Task: estimate the B3LYP-D4/C-PCM with no outer waters result for aqueous [Ru(C6H4O2)2(H2O)2]⁻ (octahedral, doublet, ligand bound by 4 phenolic O; ligand, in any protonation state: catecholate).
Answer: shortest bond length from Ru to the ligand's phenolic O 1.989 Å, longest bond length from Ru to the ligand's phenolic O 2.050 Å and distance between ruthenium and the coordinated water oxygen 2.165 Å